First-principles data

| Crystal | Case | Method | Remark | Overall barrier (largest rise from any state to a later one, desorption included) [eV] |
|---|---|---|---|---|
| rutile SnO2(110), hydroxylated with 4.7 terminal OH/nm² and 4.7 bridging OH/nm² | reaction O-H* + Ga(NMe2)3 → O-Ga(NMe2)2* + HNMe2 (first ligand exchange), A = 1.29 nm² per surface cell | rev-vdW-DF2//r2SCAN+rVV10 | r2SCAN+rVV10 missed its lab check on barriers; no saddle was found; sensitive to the slab's thickness; the barrier from the intact adsorbed state is unknown; the path ends above the lowest product, and the step's own rise may be far lower | 1.60 |
| hydroxylated α-Al2O3(0001) surface (15.3 bridging OH nm⁻²) | reaction O-H* + O-Co(C5H5)* → (O)2Co* + CpH (later ligand exchange; following O-H* + CoCp2 → O-Co(C5H5)* + CpH; the grafted Co is bonded to one O and two OH of the surface), A = 1.37 nm² per surface cell | ωB97M-V//r2SCAN+rVV10 | r2SCAN+rVV10 missed its lab check on barriers; a spin crossing wasn't calculated; the path ends above the lowest product, and the step's own rise may be far lower; the reference surface isn't in its lowest form; the surface rearranged as it relaxed | 2.66 |
| Si(100)-(2×1)-H with singly H-terminated dimer atoms | reaction Si-H* + Sb(OEt)3 → Si-Sb(OEt)2* + EtOH (ligand exchange on a hydrogen-ended surface), A = 1.18 nm² per surface cell | RPBE//r2SCAN+rVV10 | not checked against measurements; includes a rearrangement after desorption | 1.43 |
| hydroxylated monoclinic ZrO2(-111), with 2.3 terminal OH, 2.3 bridging OH and 2.3 H2O per nm² | etch step *Zr + *OH + HCl(g) + H2O(g) → *Zr-Cl + H2O(g) + H2O(g) (HCl turning OH into H2O, with H2O as the proton's relay), 1.33 nm² cell | rev-vdW-DF2//r2SCAN+rVV10 | not checked against measurements; no saddle was found; the barrier from the intact adsorbed state is unknown | 1.47 |